formula & functional & binding energy [meV/Å²] & spacing [Å] & interface dipole [eV] \\
\hline
1L-MoSeTe/1L-WSeS & r2SCAN+rVV10 & 17.7 & 3.66 & -0.107 \\